{"formula": "the reaction AlClF2* → AlF2* + Cl* on Al/Rh-terminated RhAl(110)", "xc": "rev-vdW-DF2", "d(Al–Cl) at the transition state for the bond being cleaved [angstrom]": 2.49, "absolute value of the transition-state imaginary frequency, frozen slab [cm^-1]": 19, "transition-state net Bader charge of the adsorbate [e]": -0.33, "ZPE difference between transition state and initial state [eV]": -0.01}
{"formula": "chlorine loss from Al(N(CH3)2)2Cl* to give Al(N(CH3)2)2* and Cl* on aluminum-terminated θ-CuAl2(001)", "xc": "rev-vdW-DF2", "d(Al–Cl) at the transition state for the bond being cleaved [angstrom]": 3.02, "absolute value of the transition-state imaginary frequency, frozen slab [cm^-1]": 62, "transition-state net Bader charge of the adsorbate [e]": -1.33, "ZPE difference between transition state and initial state [eV]": -0.06}
{"formula": "elementary step AlH3Cl* + * → AlH3* + Cl* on Al3Ti(110) with Al termination", "xc": "rev-vdW-DF2", "d(Al–Cl) at the transition state for the bond being cleaved [angstrom]": 2.54, "absolute value of the transition-state imaginary frequency, frozen slab [cm^-1]": 197, "transition-state net Bader charge of the adsorbate [e]": -1.68, "ZPE difference between transition state and initial state [eV]": -0.02}
{"formula": "the reaction Al(CH3)ClI* → Al(CH3)I* + Cl* on Al/Sc-terminated Al3Sc(111)", "xc": "rev-vdW-DF2", "d(Al–Cl) at the transition state for the bond being cleaved [angstrom]": 3.25, "absolute value of the transition-state imaginary frequency, frozen slab [cm^-1]": 37, "transition-state net Bader charge of the adsorbate [e]": -0.97, "ZPE difference between transition state and initial state [eV]": -0.01}
{"formula": "the reaction Al(CH3)2Cl* → Al(CH3)2* + Cl* on Al/Ni-terminated NiAl(110) precovered with 12.8 Al per nm²", "case": "0.94 nm² cell", "xc": "rev-vdW-DF2", "remark": "further bonds break past the saddle", "d(Al–Cl) at the transition state for the bond being cleaved [angstrom]": 3.33, "absolute value of the transition-state imaginary frequency, frozen slab [cm^-1]": 87, "transition-state net Bader charge of the adsorbate [e]": -1.21, "ZPE difference between transition state and initial state [eV]": -0.02}
{"formula": "the reaction Al(CH2CHCH2)Cl2* → Al(CH2CHCH2)Cl* + Cl* on Al/Co-terminated CoAl(110)", "xc": "rev-vdW-DF2", "d(Al–Cl) at the transition state for the bond being cleaved [angstrom]": 2.55, "absolute value of the transition-state imaginary frequency, frozen slab [cm^-1]": 72, "transition-state net Bader charge of the adsorbate [e]": -0.30, "ZPE difference between transition state and initial state [eV]": -0.01}
{"formula": "splitting of surface-bound AlCl into adsorbed aluminum and chlorine atoms on Co(0001)", "xc": "rev-vdW-DF2", "d(Al–Cl) at the transition state for the bond being cleaved [angstrom]": 2.39, "absolute value of the transition-state imaginary frequency, frozen slab [cm^-1]": 27, "transition-state net Bader charge of the adsorbate [e]": 0.42, "ZPE difference between transition state and initial state [eV]": -0.02}
{"formula": "Al(N(CH3)2)3Cl* → Al(N(CH3)2)3* + Cl* on the Al-terminated RuAl(100) surface", "xc": "rev-vdW-DF2", "d(Al–Cl) at the transition state for the bond being cleaved [angstrom]": 2.68, "absolute value of the transition-state imaginary frequency, frozen slab [cm^-1]": 47, "transition-state net Bader charge of the adsorbate [e]": -1.41, "ZPE difference between transition state and initial state [eV]": -0.05}